Q: What does DFT (r2SCAN) give for Ba3MgPtO6 (space group R-3c)?
A: The bulk modulus B_0 is 109 GPa.

Q: What does r2SCAN+rVV10 give for Ba₂PtIn intermetallic (space group Cm, No. 8)?
A: The bulk modulus B_0 is 17 GPa.